* TiNbSSe3 in P3m1: rVV10 density of states within about 0.2 eV of the Fermi level 0.647 states/eV per atom, shear modulus (Hill average) 18.50 GPa, Young's modulus (Hill average) 48.79 GPa, elastic constant C11 132.4 GPa, elastic constant C12 45.29 GPa, elastic constant C13 15.21 GPa
* TiTa2GeSi5 in C2: LAK density of states within about 0.2 eV of the Fermi level 0.224 states/eV per atom
* La4Se3S in Pm-3m, on the lattice of Y4Se3S: DFT-HSE06 (remark: doubtful: the k-mesh, or the interpolation on it, may be too coarse) density of states within about 0.2 eV of the Fermi level 0.501 states/eV per atom
* Ni3PtSe6 in R3: DFT-HSE06 density of states within about 0.2 eV of the Fermi level 0.417 states/eV per atom
* Zr2SbS in R3m: DFT-r2SCAN density of states within about 0.2 eV of the Fermi level 0.566 states/eV per atom, mean Fermi velocity 5.043 10⁵ m/s, Drude plasma energy (mean over directions) 4.566 eV, Drude plasma energy (in the basal plane) 4.548 eV, Drude plasma energy (along c) 4.601 eV, resistivity times mean free path, ρλ (mean over directions) 13.25 10⁻¹⁶ Ω m²
* GeSi8C in R3m, under an applied pressure of 4 GPa: DFT-PBEsol density of states within about 0.2 eV of the Fermi level 0.094 states/eV per atom
* SnVS2Se2 in P-3m1, in the unit cell of NbSnS2Se2: rVV10 density of states within about 0.2 eV of the Fermi level 0.340 states/eV per atom, spin polarisation near the Fermi level 83.16 %, largest spin moment on one atom 1.229 μB
* In2Sc4C in I4/mmm: r²SCAN+rVV10 density of states within about 0.2 eV of the Fermi level 0.663 states/eV per atom